Within GGA-PBEsol, O substituting for N (site 2 of 5) in Ga2Al4N5As (Cm) (1 in 10) is found to have a substitution energy of -2.36 eV.
H substituting for O (site 1 of 2) in Mg2SiO4 (P-3m1) (1 in 24) was studied in optB86b-vdW (remark: doubtful: it includes the strain energy of another functional's geometry), where its substitution energy equals 7.47 eV.
The point defect Na_{Ba} in cubic barium zirconate (Pm-3m, cubic) (on 1 of 8 sublattice sites) was studied in r²SCAN, where its substitution energy equals 5.23 eV.
The point defect Bi_{Hg} (next to 4 Te) in Hg2Zn5Se2Te5 (P1, triclinic) (on 1 of 4 sublattice sites) was studied in PET-OMAD-S (machine-learned potential), where its substitution energy equals 0.89 eV.
Within WC, the point defect S_{O} in CaLa2O4 (Fd-3m, cubic) (on 1 of 32 sublattice sites) (remark: doubtful: it includes the strain energy of another functional's geometry) is found to have a substitution energy of 2.33 eV.
The point defect B_{Ge} in Tl2GeSe3 (P-1, triclinic) (on 1 of 6 sublattice sites) was studied in PET-OMat-S (machine-learned potential), where its substitution energy equals 1.09 eV.
Within GGA-PBEsol, the point defect Ge_{In} (site 1 of 3) in Pt3In2 (P63/mmc, hexagonal) (on 1 of 16 sublattice sites) is found to have a substitution energy of 0.31 eV.
The point defect In_{Sn} in TiSnTaSe6 (P3m1, trigonal) (on 1 of 4 sublattice sites) was studied in rVV10, where its substitution energy equals 0.08 eV.